First-principles data

## Ba2IrO5 (Pnma), (100) surface, ending in Ba (out of BaIr) over 2 O, O, Ir (out of BaIr) and BaO, from the bulk band edges
r2SCAN results
CBM depth below vacuum: 3.71 eV

## Sn<sub>3</sub>Mg<sub>2</sub>O<sub>8</sub> (P6<sub>3</sub>mc), (11-20) surface, O-terminated, with a half-occupied layer of Sn<sub>2</sub>O<sub>2</sub> and Mg<sub>2</sub>SnO<sub>4</sub> beneath, from the bulk band edges
r2SCAN results
ionization potential (IP): 6.96 eV

## Zn2GeSiN4 (I-4)
r2SCAN results
closest Si–N contact distance: 1.75 Å
closest Ge–N contact distance: 1.86 Å
closest Zn–N contact distance: 2.03 Å

## Ga<sub>2</sub>Te<sub>5</sub> (I4/m), Se<sub>Te</sub>, site 8h at 0.19 0.33 0, in the growth that favours it most
r2SCAN+rVV10 with HSE06 band edges results
ΔE<sub>f</sub>(q = 0) with the Fermi energy at the VBM: 0.16 eV